{"formula": "CoZn", "sg": "Pmma", "xc": "GGA-PBEsol", "E_form [eV atom⁻¹]": 0.00}
{"formula": "LaTmSe3", "sg": "Cmcm", "xc": "r2SCAN+rVV10", "E_form [eV atom⁻¹]": -2.28}
{"formula": "NaGaGeO4", "sg": "Pna21", "xc": "r²SCAN", "E_form [eV atom⁻¹]": -1.99}
{"formula": "CsIr2Al9", "sg": "I4_1/amd", "xc": "r²SCAN", "E_form [eV atom⁻¹]": -0.38}
{"formula": "LiLa3SnTe3", "sg": "Cc", "xc": "r2SCAN+rVV10", "E_form [eV atom⁻¹]": -1.44}
{"formula": "MgHfGe3O9", "sg": "R-3", "xc": "r²SCAN", "E_form [eV atom⁻¹]": -2.42}
{"formula": "Th2Bi", "sg": "I4/mmm", "xc": "r2SCAN+rVV10", "E_form [eV atom⁻¹]": -0.51}
{"formula": "LiTlZn2O4", "sg": "Pmn21", "xc": "r2SCAN+rVV10", "E_form [eV atom⁻¹]": -1.48}